Computed values

PBEsol run on rhombohedral RuIr in R-3m, rhombohedral, (11-20) surface plane, 6.7 Å thick film finished: density of electronic states g(E) within roughly 0.2 eV on either side of the Fermi level = 1.302 states/eV per atom
PBEsol run on HfZrTiN3 in Imm2, (010) surface, 6.7 Å film finished: density of electronic states g(E) within roughly 0.2 eV on either side of the Fermi level = 0.383 states/eV per atom
r2SCAN+rVV10 run on HgTe in I-4m2, (100) surface, 5.9 Å film finished: density of electronic states g(E) within roughly 0.2 eV on either side of the Fermi level = 0.359 states/eV per atom
PBEsol run on tetragonal TiNbO4 in I-4m2, tetragonal, (100) surface plane, 7.8 Å thick film finished: density of electronic states g(E) within roughly 0.2 eV on either side of the Fermi level = 0.178 states/eV per atom
WC run on face-centered cubic Rh, (001) surface plane, 23.0 Å thick film finished: density of electronic states g(E) within roughly 0.2 eV on either side of the Fermi level = 1.454 states/eV per atom
r2SCAN run on orthorhombic AuIn4 in Ccce, orthorhombic finished: density of electronic states g(E) within roughly 0.2 eV on either side of the Fermi level = 0.376 states/eV per atom
PBEsol run on WMoGe2Si2, (100) film, about 8 Å thick (on the ordered crystal's own axes), with Sn for the outermost Ge finished: density of electronic states g(E) within roughly 0.2 eV on either side of the Fermi level = 0.597 states/eV per atom
PBEsol run on rhombohedral TaS2 in R-3m, rhombohedral finished: density of electronic states g(E) within roughly 0.2 eV on either side of the Fermi level = 0.478 states/eV per atom
AM05 run on TiVMnFe in P4mm, (110) surface, 6.1 Å film (remark: doubtful) finished: density of electronic states g(E) within roughly 0.2 eV on either side of the Fermi level = 1.291 states/eV per atom
LDA run on ZrLi in P4/nmm, (100) surface, 7.5 Å film finished: density of electronic states g(E) within roughly 0.2 eV on either side of the Fermi level = 0.969 states/eV per atom
PBE run on trigonal WMo2 in P-3m1, trigonal, (10-10) surface plane, 15.3 Å thick film finished: density of electronic states g(E) within roughly 0.2 eV on either side of the Fermi level = 0.623 states/eV per atom
LDA run on IrPtGeSi in P21/m, (010) surface, 5.4 Å film finished: density of electronic states g(E) within roughly 0.2 eV on either side of the Fermi level = 0.483 states/eV per atom